First-principles data

crystal; system; theory; remark; harmonic-oscillator adsorption free energy at 10 Pa, 200 °C [eV]; harmonic-oscillator adsorption free energy at 10 Pa, 300 °C [eV]; harmonic-oscillator adsorption free energy at 10 Pa, 400 °C [eV]
C2H4 adsorption on Ru/Si-terminated CsCl-type RuSi(110); -; r2SCAN+rVV10//rev-vdW-DF2; the same calculation in rev-vdW-DF2 missed its lab check on binding energies; 0.13; 0.37; 0.61
NH3 adsorbed on Mo(321); -; RPBE//rev-vdW-DF2; the same calculation in rev-vdW-DF2 missed its lab check on binding energies; 0.34; 0.55; 0.76
N2O adsorbed on Rh(111); -; optB88-vdW//rev-vdW-DF2; the same calculation in rev-vdW-DF2 missed its lab check on binding energies; 0.59; 0.84; 1.08
TiF3 adsorbed on Al-terminated Al3Ti(110); -; optB88-vdW//rev-vdW-DF2; the same calculation in rev-vdW-DF2 missed its lab check on binding energies; -1.13; -0.85; -0.57
adsorbed BCl3 on Cu(111); -; r2SCAN+rVV10//rev-vdW-DF2; the same calculation in rev-vdW-DF2 missed its lab check on binding energies; 0.37; 0.61; 0.84
cyclo[CH(SiCl3)CHCHCHCH] adsorbed on Si-terminated C49-TiSi2(021) (axes a < c < b); -; rev-vdW-DF2; this method missed its lab check on binding energies; 0.30; 0.61; 0.91
adsorbed H2 on the silicon-terminated (210) surface of HfSi (indexed with b < c < a); -; optB88-vdW//rev-vdW-DF2; the same calculation in rev-vdW-DF2 missed its lab check on binding energies; 0.61; 0.80; 0.98
CpH adsorbed on Si-terminated tetragonal MoSi2(112); -; optB88-vdW//rev-vdW-DF2; the same calculation in rev-vdW-DF2 missed its lab check on binding energies; -0.43; -0.14; 0.14
TaCl5/Al3Ta(110) (Al-terminated); -; r2SCAN+rVV10//rev-vdW-DF2; the same calculation in rev-vdW-DF2 missed its lab check on binding energies; -1.20; -0.93; -0.66
C2H4 adsorbed on Si-terminated ZrSi2(021) (axes c < a < b); -; RPBE//rev-vdW-DF2; the same calculation in rev-vdW-DF2 missed its lab check on binding energies; 0.71; 0.97; 1.22
Br adatom on the Si-terminated (110) surface of Mo3Si; -; optB88-vdW//rev-vdW-DF2; the same calculation in rev-vdW-DF2 missed its lab check on binding energies; -1.95; -1.75; -1.55
Ti(N(CH3)2)3Cp adsorbed on N/Ti-terminated TiN(100); -; rev-vdW-DF2; this method missed its lab check on binding energies; 0.64; 0.95; 1.26
[CH3][N]1[SiH]2[N]([CH3])[C]12[CH3] adsorbed on Co(0001); -; r2SCAN+rVV10//rev-vdW-DF2; "the same calculation in rev-vdW-DF2 missed its lab check on binding energies; some starts fell apart, so it may be short-lived"; -2.35; -2.08; -1.81
adsorbed SiCl3CH3 on the silicon-terminated (210) surface of TiSi (indexed with b < c < a); -; optB88-vdW//rev-vdW-DF2; the same calculation in rev-vdW-DF2 missed its lab check on binding energies; 0.51; 0.75; 0.99
BH2N(C(CH3)(NCH3))(CH3)* on Ru(0001); -; r2SCAN+rVV10//rev-vdW-DF2; the same calculation in rev-vdW-DF2 missed its lab check on binding energies; -2.44; -2.10; -1.77
adsorbed BH3 on Ir(111); -; optB88-vdW//rev-vdW-DF2; the same calculation in rev-vdW-DF2 missed its lab check on binding energies; -1.36; -1.11; -0.86
C2H6/Mo5Si3(110) (Si-terminated); -; optB88-vdW//rev-vdW-DF2; the same calculation in rev-vdW-DF2 missed its lab check on binding energies; 0.62; 0.81; 0.98
Al(EtCp)(CH3)2 adsorbed on Al-terminated RuAl(100); -; optB88-vdW//rev-vdW-DF2; the same calculation in rev-vdW-DF2 missed its lab check on binding energies; -0.33; 0.00; 0.31
SiF3CH3 adsorbed on Ni/Si-terminated NiSi(111); -; optB88-vdW//rev-vdW-DF2; the same calculation in rev-vdW-DF2 missed its lab check on binding energies; 0.73; 0.95; 1.17
CH3CHCHC(CH3)O on Al/Ni-terminated NiAl(110); -; r2SCAN+rVV10//rev-vdW-DF2; the same calculation in rev-vdW-DF2 missed its lab check on binding energies; -0.09; 0.22; 0.52
HI adsorbed on Ni-terminated δ-Ni2Si(100) (axes b < a < c); -; r2SCAN+rVV10//rev-vdW-DF2; the same calculation in rev-vdW-DF2 missed its lab check on binding energies; 0.19; 0.40; 0.61
Co(Me-amd)2 adsorbed on Si-terminated CoSi2(111); Me-amd: N,N'-dimethylacetamidinate; optB88-vdW//rev-vdW-DF2; the same calculation in rev-vdW-DF2 missed its lab check on binding energies; -2.13; -1.74; -1.36
Rh(acac)(CO)2 adsorbed on Si-terminated MnP-type RhSi(011) (axes b < a < c); acac: acetylacetonate; rev-vdW-DF2; this method missed its lab check on binding energies; -1.50; -1.21; -0.91
O2 adsorbate on a Sc/Si-terminated ScSi(010) slab (bulk axes c < a < b); -; r2SCAN+rVV10//rev-vdW-DF2; "the same calculation in rev-vdW-DF2 missed its lab check on binding energies; the program warned about an electronic state"; -2.79; -2.55; -2.32